DFT results

r²SCAN+rVV10 run on α-quartz SiO2(10-10) at 7.6 vicinal silanol groups/nm², etch step (*O)2Si(OH)2 + H2O(g) → (*O)Si(OH)3 + *OH (H2O breaking the Si-O back bond; once the site has reacted with 1 H2O), 1.31 nm² surface cell (remark: charges from the smooth valence density) finished: q_Bader(TS) summed over the atoms from the gas = -0.05 e, combined Bader charge of the atoms originally in the gas phase, with the products still adsorbed = -0.12 e
r²SCAN+rVV10 run on bare In0.5Ga0.5As(110), etch step CH3Cl(g) → CH3 (on 1 As) + Cl (on 1 In) (CH3Cl breaking its C-Cl bond), 1.46 nm² cell (remark: the alloy is an ordered stand-in; charges from the smooth valence density) finished: q_Bader(TS) summed over the atoms from the gas = -0.21 e, combined Bader charge of the atoms originally in the gas phase, with the products still adsorbed = -0.79 e
r²SCAN+rVV10 run on bare Cu2O(111), reaction WF6 → WF5* + F* (dissociative adsorption), 1.24 nm² supercell (remark: other bonds change too; charges from the smooth valence density) finished: total atomic charge from Bader analysis of the atoms that came from the gas, at the TS = -0.45 e, Q_Bader (gas-derived atoms, adsorbed products) = -0.49 e
r²SCAN+rVV10 run on InP(110) (clean surface), reaction Zn(C2H5)2(g) → ZnC2H5* + C2H5* (dissociative adsorption; ZnC2H5 goes to the P atom and C2H5 to the In atom) at two bonded surface atoms (bare In and bare P), 1.47 nm² supercell (remark: charges from the smooth valence density) finished: total atomic charge from Bader analysis of the atoms that came from the gas, at the TS = 0.05 e, Q_Bader (gas-derived atoms, adsorbed products) = -0.01 e
r²SCAN+rVV10 run on clean AlN(10-10), reaction Zn(C2H5)2(g) → ZnC2H5* + C2H5* (dissociative adsorption; ZnC2H5 goes to the N atom and C2H5 to the Al atom) at two bonded surface atoms (bare Al and bare N), 1.23 nm² cell (remark: charges from the smooth valence density) finished: Q_Bader (gas-derived atoms, adsorbed products) = -0.24 e
r²SCAN+rVV10 run on bare bixbyite In2O3(111) slab, etch step CCl4(g) → CCl3 (near the surface, with no covalent bond to it) + Cl (on 2 In), where the CCl3 is held as a cation (CCl4 breaking its C-Cl bond), 1.78 nm² surface cell (remark: charges from the smooth valence density) finished: q_Bader(TS) summed over the atoms from the gas = -0.02 e, combined Bader charge of the atoms originally in the gas phase, with the products still adsorbed = -0.11 e
r²SCAN+rVV10 run on monolayer MoS2, with one top S in 16 missing, etch step CF3I(g) → I and CF3, at the surface (CF3I breaking its C-I bond), 1.40 nm² cell (remark: charges from the smooth valence density) finished: combined Bader charge of the atoms originally in the gas phase, with the products still adsorbed = -0.32 e